First-principles data

Task: estimate the HSE result for WMo3Se12 (R-3).
Answer: energy of mixing from WSe3 and MoSe3 in the Im-3 structure 1.142 meV/atom